Simulation summary

## ZrPCl (P3m1), sheet, 1 layer
PBE+D3(BJ) results
remark: doubtful
ionization potential: 5.8 eV

## HfZrC₂ (R3̄m), (101̄0) surface plane, slab thickness = 3.8 Å
PBE results
ionization potential: 3.6 eV

## GaAl₂PAs₂ (Imm2), (010) surface plane, slab thickness = 12.0 Å
AM05 results
ionization potential: 5.1 eV

## fluorite CdF₂ (Fm3̄m), (111) surface plane, slab thickness = 15.6 Å
r2SCAN results
ionization potential: 8.6 eV
lab value: CdF2 (Fm-3m): ionisation energy = 11.7 eV (photoemission threshold, Ar-sputtered and annealed surface, UPS)

## HfZrS₆, two-dimensional crystal
r2SCAN+rVV10 results
ionization potential: 6.2 eV

## Cs₂TiCl₃Br₃ (R3m), (112̄0) surface plane, slab thickness = 11.1 Å
r2SCAN+rVV10 results
ionization potential: 6.8 eV

## BiMoN₃ (P4mm), two-dimensional crystal, 1 layer thick
rev-vdW-DF2 results
remark: doubtful
ionization potential: 8.4 eV

## PbSiGe₂ (Pmn2₁), (100) surface plane, slab thickness = 8.4 Å
r2SCAN+SOC results
ionization potential: 4.8 eV

## AlSb, slab model of the (110) surface, approx. thickness 9 Å, As instead of the outermost Sb
RPBE results
ionization potential: 4.8 eV

## Ga₅PAs₄ (R3m), (112̄0) surface plane, slab thickness = 6.0 Å
PBE results
ionization potential: 5.1 eV

## orthorhombic ZnSiN₂, (100) surface plane, slab thickness = 7.9 Å
HSE06@PBE results
ionization potential: 6.6 eV

## Ge, (001) surface plane, 8.5 Å layer with hydrogen surface passivation
r2SCAN results
ionization potential: 4.9 eV